Computed values

1. Li<sub>2</sub>W<sub>2</sub>O<sub>7</sub> (lithium tungsten oxide) in P-1, triclinic, absolute temperature 300 K: DFT-r2SCAN median velocity of phonons carrying heat along the best-conducting direction 1.9 km/s, median relaxation time of heat-carrying phonons along the highest-κ direction 19 ps
2. RbCr<sub>5</sub>S<sub>8</sub> (rubidium chromium sulfide) in C2/m, monoclinic, absolute temperature 300 K: DFT-r2SCAN median group speed of heat-carrying modes in the direction of poorest heat conduction 1.8 km/s, median phonon scattering time for heat-carrying modes in the direction of poorest heat conduction 19 ps
3. CrPSe<sub>3</sub>S in C2/m, monoclinic, absolute temperature 300 K: r2SCAN+rVV10 median velocity of phonons carrying heat along the best-conducting direction 2.1 km/s, median relaxation time of heat-carrying phonons along the highest-κ direction 25 ps
4. SrPtSbO<sub>6</sub> in P312, trigonal, absolute temperature 300 K: DFT-r2SCAN median group speed of heat-carrying modes in the direction of poorest heat conduction 1.5 km/s, median phonon scattering time for heat-carrying modes in the direction of poorest heat conduction 15 ps
5. Sr4Mn3O8Cl2 in I4/mmm, at 600 K: r2SCAN+U+rVV10 median group speed of heat-carrying modes in the direction of poorest heat conduction 1.9 km/s, median phonon scattering time for heat-carrying modes in the direction of poorest heat conduction 4.8 ps
6. Al2Se3 in P3m1, at 600 K: r2SCAN+rVV10 median velocity of phonons carrying heat along the best-conducting direction 2.1 km/s, median relaxation time of heat-carrying phonons along the highest-κ direction 5.2 ps
7. AgVAsO<sub>6</sub> in C2/c, monoclinic, absolute temperature 300 K: DFT-r2SCAN median velocity of phonons carrying heat along the best-conducting direction 2.3 km/s, median relaxation time of heat-carrying phonons along the highest-κ direction 11 ps
8. SrTa<sub>2</sub>O<sub>6</sub> (strontium tantalum oxide) in C2/m, monoclinic, absolute temperature 300 K: DFT-r2SCAN median group speed of heat-carrying modes in the direction of poorest heat conduction 1.6 km/s, median phonon scattering time for heat-carrying modes in the direction of poorest heat conduction 15 ps
9. BaAs<sub>2</sub>O<sub>6</sub> in C2/c, monoclinic, absolute temperature 300 K: DFT-r2SCAN median velocity of phonons carrying heat along the best-conducting direction 2.0 km/s, median relaxation time of heat-carrying phonons along the highest-κ direction 7.9 ps
10. CuTa<sub>2</sub>O<sub>6</sub> (copper tantalum oxide) in P-1, triclinic, absolute temperature 600 K: DFT-r2SCAN median velocity of phonons carrying heat along the best-conducting direction 2.1 km/s, median relaxation time of heat-carrying phonons along the highest-κ direction 5.8 ps
11. KGeON in Pca21, at 600 K: DFT-r2SCAN median group speed of heat-carrying modes in the direction of poorest heat conduction 1.8 km/s, median phonon scattering time for heat-carrying modes in the direction of poorest heat conduction 3.6 ps
12. MgGeO<sub>3</sub> in P2<sub>1</sub>/m, monoclinic, absolute temperature 300 K: r2SCAN+rVV10 median velocity of phonons carrying heat along the best-conducting direction 3.5 km/s, median relaxation time of heat-carrying phonons along the highest-κ direction 7.1 ps
13. AcHICl in R3m, rhombohedral, absolute temperature 600 K: r2SCAN+rVV10 median group speed of heat-carrying modes in the direction of poorest heat conduction 1.1 km/s, median phonon scattering time for heat-carrying modes in the direction of poorest heat conduction 35 ps
14. TiSe<sub>5</sub> (titanium selenide) in Cmcm, orthorhombic, absolute temperature 300 K: r2SCAN+rVV10 median group speed of heat-carrying modes in the direction of poorest heat conduction 1.8 km/s, median phonon scattering time for heat-carrying modes in the direction of poorest heat conduction 38 ps
15. Sc<sub>2</sub>OSe<sub>2</sub> in C2/m, monoclinic, absolute temperature 600 K: DFT-r2SCAN median group speed of heat-carrying modes in the direction of poorest heat conduction 2.1 km/s, median phonon scattering time for heat-carrying modes in the direction of poorest heat conduction 8.9 ps
16. Na<sub>2</sub>ZnPt<sub>2</sub>O<sub>6</sub> (sodium zinc platinum oxide) in C2/m, monoclinic, absolute temperature 600 K: DFT-r2SCAN median group speed of heat-carrying modes in the direction of poorest heat conduction 1.7 km/s, median phonon scattering time for heat-carrying modes in the direction of poorest heat conduction 7.0 ps
17. BaCu3O4 in Cmmm, at 600 K: DFT-r2SCAN median group speed of heat-carrying modes in the direction of poorest heat conduction 1.8 km/s, median phonon scattering time for heat-carrying modes in the direction of poorest heat conduction 4.5 ps
18. CaTa<sub>2</sub>O<sub>6</sub> (calcium tantalum oxide) in C2/m, monoclinic, absolute temperature 600 K: DFT-r2SCAN median velocity of phonons carrying heat along the best-conducting direction 2.3 km/s, median relaxation time of heat-carrying phonons along the highest-κ direction 3.7 ps
19. LuTiO3Cl in C2/m, at 300 K: DFT-r2SCAN median velocity of phonons carrying heat along the best-conducting direction 2.2 km/s, median relaxation time of heat-carrying phonons along the highest-κ direction 5.4 ps
20. CrMoS<sub>4</sub> (chromium molybdenum sulfide) in P-6m2, hexagonal, absolute temperature 300 K: r2SCAN+rVV10 median velocity of phonons carrying heat along the best-conducting direction 3.3 km/s, median relaxation time of heat-carrying phonons along the highest-κ direction 24 ps
21. Ga<sub>2</sub>Te<sub>3</sub> (gallium telluride) in Imm2, orthorhombic, absolute temperature 600 K: r2SCAN+rVV10 median velocity of phonons carrying heat along the best-conducting direction 1.4 km/s, median relaxation time of heat-carrying phonons along the highest-κ direction 6.2 ps
22. ThHTeI in R3m, at 600 K: r2SCAN+rVV10 median group speed of heat-carrying modes in the direction of poorest heat conduction 1.3 km/s, median phonon scattering time for heat-carrying modes in the direction of poorest heat conduction 45 ps
23. BaSrNF in R3m, at 300 K: DFT-r2SCAN median velocity of phonons carrying heat along the best-conducting direction 1.8 km/s, median relaxation time of heat-carrying phonons along the highest-κ direction 3.6 ps
24. anatase HfO2 in I41/amd, at 300 K: DFT-r2SCAN median group speed of heat-carrying modes in the direction of poorest heat conduction 1.8 km/s, median phonon scattering time for heat-carrying modes in the direction of poorest heat conduction 11 ps
25. AgPdF3 in P21/m, at 300 K: DFT-r2SCAN median velocity of phonons carrying heat along the best-conducting direction 1.7 km/s, median relaxation time of heat-carrying phonons along the highest-κ direction 1.4 ps
26. W3MoSe6S2 in P3m1, at 300 K: r2SCAN+rVV10 median velocity of phonons carrying heat along the best-conducting direction 2.3 km/s, median relaxation time of heat-carrying phonons along the highest-κ direction 58 ps
27. Ba2GdInSe5 in Cmc21, at 600 K: r2SCAN+rVV10 median group speed of heat-carrying modes in the direction of poorest heat conduction 1.2 km/s, median phonon scattering time for heat-carrying modes in the direction of poorest heat conduction 9.9 ps
28. CdGa4As4Se in R3m, at 300 K: DFT-r2SCAN median velocity of phonons carrying heat along the best-conducting direction 1.6 km/s, median relaxation time of heat-carrying phonons along the highest-κ direction 25 ps
29. SrBiCuOSe<sub>2</sub> in P2<sub>1</sub>/m, monoclinic, absolute temperature 300 K: DFT-r2SCAN median velocity of phonons carrying heat along the best-conducting direction 1.3 km/s, median relaxation time of heat-carrying phonons along the highest-κ direction 4.5 ps
30. InSb-IV in Cmcm, orthorhombic, absolute temperature 300 K: r2SCAN+rVV10 median group speed of heat-carrying modes in the direction of poorest heat conduction 1.1 km/s, median phonon scattering time for heat-carrying modes in the direction of poorest heat conduction 53 ps
31. In<sub>2</sub>Se<sub>2</sub>S in C2/m, monoclinic, absolute temperature 300 K: r2SCAN+rVV10 median group speed of heat-carrying modes in the direction of poorest heat conduction 1.1 km/s, median phonon scattering time for heat-carrying modes in the direction of poorest heat conduction 36 ps
32. NiGa<sub>2</sub>S<sub>4</sub> (nickel gallium sulfide) in P-3m1, trigonal, absolute temperature 300 K: r2SCAN+rVV10 median velocity of phonons carrying heat along the best-conducting direction 2.3 km/s, median relaxation time of heat-carrying phonons along the highest-κ direction 23 ps